DFT results

* monoclinic potassium chromite (C2/m, monoclinic): PBE total magnetic moment per atom 0.00 Bohr magnetons per atom
* LuTaO4 (P-4m2): PBE0@PBE calculated minimum direct band gap 5.706 eV
* hexagonal SrLa3As3S (P-6m2, hexagonal): PBEsol average electron effective mass 0.91 m₀
* monoclinic Rb2K3Cl5 (C2/m, monoclinic): SevenNet-0+D3(BJ) (machine-learned potential) isotropic shear modulus μ (Hill approximation) 10.16 GPa, Young's modulus (Voigt–Reuss–Hill average) 26.47 GPa, Poisson's ratio (Hill) 0.302, polycrystalline longitudinal sound velocity 3.618 km s⁻¹, transverse sound velocity vt of the polycrystalline aggregate 1.926 km s⁻¹, Debye characteristic temperature from elastic data 210.4 K
* Hf3TaS3Se5, 2D sheet: revPBE density of states within about 0.2 eV of the Fermi energy 0.280 states/eV per atom
* trigonal HfZrTi2Cr8 (P3m1, trigonal): PET-OMat-S (machine-learned potential) compression modulus 182 GPa
* cubic thallium monoselenide (Pm-3m, cubic): PBE D_calc 8.884 g/cc, mean distance to the closest neighbouring atom 3.252 Å, length of lattice vector a 3.755 Å, shortest Tl nearest-neighbor distance 3.252 Å; vs experimental value: TlSe (tetragonal, I4/mcm): density = 8.15 g/cm³
* monoclinic Ga3ScO6 (Cm, monoclinic): GFN1-xTB (tight binding) cell volume per atom 10.3 A^3/atom